Task: estimate the binary-encounter-Bethe (BEB) theory on G0W0 levels//ωB97X-D3(BJ) result for gaseous Ta(OMe)2 (name: dimethoxotantalum) (remark: not checked against measurements; a ground state's spin is unsure).
Answer: Maxwell-averaged electron ionisation rate coefficient ⟨σv⟩ at T$_e$ = 2 eV 1.9e-15 m³/s, Maxwell-averaged electron ionisation rate coefficient ⟨σv⟩ at T$_e$ = 3 eV 8.7e-15 m³/s, Maxwell-averaged electron ionisation rate coefficient ⟨σv⟩ at T$_e$ = 5 eV 3.6e-14 m³/s and Maxwell-averaged electron ionisation rate coefficient ⟨σv⟩ at T$_e$ = 10 eV 1.4e-13 m³/s

Q: What does binary-encounter-Bethe (BEB) theory on G0W0 levels//ωB97X-D3(BJ) give for gaseous Hf(OH)4 (name: tetrahydroxohafnium) (remark: not checked against measurements)?
A: The Maxwell-averaged electron ionisation rate coefficient ⟨σv⟩ at T$_e$ = 2 eV is 2.1e-16 m³/s, the Maxwell-averaged electron ionisation rate coefficient ⟨σv⟩ at T$_e$ = 3 eV is 2e-15 m³/s, the Maxwell-averaged electron ionisation rate coefficient ⟨σv⟩ at T$_e$ = 5 eV is 1.4e-14 m³/s and the Maxwell-averaged electron ionisation rate coefficient ⟨σv⟩ at T$_e$ = 10 eV is 8e-14 m³/s.

Q: What does binary-encounter-Bethe (BEB) theory on Hartree-Fock orbitals with an ωB97M-V threshold give for gaseous PH2(NiPr2) (name: (diisopropylamino)phosphine) (remark: not checked against measurements)?
A: The Maxwell-averaged electron ionisation rate coefficient ⟨σv⟩ at T$_e$ = 2 eV is 6.5e-16 m³/s, the Maxwell-averaged electron ionisation rate coefficient ⟨σv⟩ at T$_e$ = 3 eV is 4.6e-15 m³/s, the Maxwell-averaged electron ionisation rate coefficient ⟨σv⟩ at T$_e$ = 5 eV is 2.9e-14 m³/s and the Maxwell-averaged electron ionisation rate coefficient ⟨σv⟩ at T$_e$ = 10 eV is 1.5e-13 m³/s.

Task: estimate the binary-encounter-Bethe (BEB) theory on G0W0 levels//ωB97X-D3(BJ) result for gaseous MeN=CH2 (name: N-methylmethanimine) (remark: not checked against measurements).
Answer: Maxwell-averaged electron ionisation rate coefficient ⟨σv⟩ at T$_e$ = 2 eV 1.4e-16 m³/s, Maxwell-averaged electron ionisation rate coefficient ⟨σv⟩ at T$_e$ = 3 eV 1.3e-15 m³/s, Maxwell-averaged electron ionisation rate coefficient ⟨σv⟩ at T$_e$ = 5 eV 8.8e-15 m³/s and Maxwell-averaged electron ionisation rate coefficient ⟨σv⟩ at T$_e$ = 10 eV 4.9e-14 m³/s

Task: estimate the binary-encounter-Bethe (BEB) theory on G0W0 levels//ωB97X-D3(BJ) result for gaseous P(tBu) (name: (tert-butyl)phosphorus) (remark: not checked against measurements).
Answer: Maxwell-averaged electron ionisation rate coefficient ⟨σv⟩ at T$_e$ = 2 eV 5.3e-16 m³/s, Maxwell-averaged electron ionisation rate coefficient ⟨σv⟩ at T$_e$ = 3 eV 3.9e-15 m³/s, Maxwell-averaged electron ionisation rate coefficient ⟨σv⟩ at T$_e$ = 5 eV 2.3e-14 m³/s and Maxwell-averaged electron ionisation rate coefficient ⟨σv⟩ at T$_e$ = 10 eV 1.2e-13 m³/s

Q: What does binary-encounter-Bethe (BEB) theory on Hartree-Fock orbitals with an ωB97M-V threshold give for gaseous GeMe3(dmp) (name: (3-dimethylaminopropyl)trimethylgermane) (remark: not checked against measurements)?
A: The Maxwell-averaged electron ionisation rate coefficient ⟨σv⟩ at T$_e$ = 2 eV is 6.7e-16 m³/s, the Maxwell-averaged electron ionisation rate coefficient ⟨σv⟩ at T$_e$ = 3 eV is 5.2e-15 m³/s, the Maxwell-averaged electron ionisation rate coefficient ⟨σv⟩ at T$_e$ = 5 eV is 3.4e-14 m³/s and the Maxwell-averaged electron ionisation rate coefficient ⟨σv⟩ at T$_e$ = 10 eV is 1.9e-13 m³/s.

Task: estimate the binary-encounter-Bethe (BEB) theory on G0W0 levels//ωB97X-D3(BJ) result for gaseous TaCl5(SMe2) (name: pentachloro(dimethyl sulfide)tantalum) (remark: not checked against measurements).
Answer: Maxwell-averaged electron ionisation rate coefficient ⟨σv⟩ at T$_e$ = 2 eV 6.8e-16 m³/s, Maxwell-averaged electron ionisation rate coefficient ⟨σv⟩ at T$_e$ = 3 eV 6.3e-15 m³/s, Maxwell-averaged electron ionisation rate coefficient ⟨σv⟩ at T$_e$ = 5 eV 4.4e-14 m³/s and Maxwell-averaged electron ionisation rate coefficient ⟨σv⟩ at T$_e$ = 10 eV 2.3e-13 m³/s

Q: What does binary-encounter-Bethe (BEB) theory on G0W0 levels//ωB97X-D3(BJ) give for gaseous TiCl2(NH2) (name: amidodichlorotitanium) (remark: not checked against measurements)?
A: The Maxwell-averaged electron ionisation rate coefficient ⟨σv⟩ at T$_e$ = 2 eV is 3.2e-16 m³/s, the Maxwell-averaged electron ionisation rate coefficient ⟨σv⟩ at T$_e$ = 3 eV is 2.8e-15 m³/s, the Maxwell-averaged electron ionisation rate coefficient ⟨σv⟩ at T$_e$ = 5 eV is 1.9e-14 m³/s and the Maxwell-averaged electron ionisation rate coefficient ⟨σv⟩ at T$_e$ = 10 eV is 9.6e-14 m³/s.

Q: What does binary-encounter-Bethe (BEB) theory on Hartree-Fock orbitals with an ωB97M-V threshold give for gaseous AsH2(NiPr2) (name: (diisopropylamino)arsine) (remark: not checked against measurements)?
A: The Maxwell-averaged electron ionisation rate coefficient ⟨σv⟩ at T$_e$ = 2 eV is 7.1e-16 m³/s, the Maxwell-averaged electron ionisation rate coefficient ⟨σv⟩ at T$_e$ = 3 eV is 4.9e-15 m³/s, the Maxwell-averaged electron ionisation rate coefficient ⟨σv⟩ at T$_e$ = 5 eV is 3e-14 m³/s and the Maxwell-averaged electron ionisation rate coefficient ⟨σv⟩ at T$_e$ = 10 eV is 1.6e-13 m³/s.

Q: What does binary-encounter-Bethe (BEB) theory on G0W0 levels//ωB97X-D3(BJ) give for gaseous Ru(PhEt)(dmbd) (name: (2,3-dimethylbutadiene)(ethylbenzene)ruthenium) (remark: not checked against measurements)?
A: The Maxwell-averaged electron ionisation rate coefficient ⟨σv⟩ at T$_e$ = 2 eV is 3.1e-15 m³/s, the Maxwell-averaged electron ionisation rate coefficient ⟨σv⟩ at T$_e$ = 3 eV is 1.7e-14 m³/s, the Maxwell-averaged electron ionisation rate coefficient ⟨σv⟩ at T$_e$ = 5 eV is 8.2e-14 m³/s and the Maxwell-averaged electron ionisation rate coefficient ⟨σv⟩ at T$_e$ = 10 eV is 3.6e-13 m³/s.

Q: What does binary-encounter-Bethe (BEB) theory on G0W0 levels//ωB97X-D3(BJ) give for gaseous tBuF (name: tert-butyl fluoride) (remark: not checked against measurements)?
A: The Maxwell-averaged electron ionisation rate coefficient ⟨σv⟩ at T$_e$ = 2 eV is 1e-16 m³/s, the Maxwell-averaged electron ionisation rate coefficient ⟨σv⟩ at T$_e$ = 3 eV is 1.2e-15 m³/s, the Maxwell-averaged electron ionisation rate coefficient ⟨σv⟩ at T$_e$ = 5 eV is 1.1e-14 m³/s and the Maxwell-averaged electron ionisation rate coefficient ⟨σv⟩ at T$_e$ = 10 eV is 7e-14 m³/s.

Q: What does binary-encounter-Bethe (BEB) theory on G0W0 levels//ωB97X-D3(BJ) give for gaseous RhH(CO) (name: carbonylhydridorhodium) (remark: not checked against measurements)?
A: The Maxwell-averaged electron ionisation rate coefficient ⟨σv⟩ at T$_e$ = 2 eV is 6.9e-16 m³/s, the Maxwell-averaged electron ionisation rate coefficient ⟨σv⟩ at T$_e$ = 3 eV is 4.1e-15 m³/s, the Maxwell-averaged electron ionisation rate coefficient ⟨σv⟩ at T$_e$ = 5 eV is 2e-14 m³/s and the Maxwell-averaged electron ionisation rate coefficient ⟨σv⟩ at T$_e$ = 10 eV is 8.6e-14 m³/s.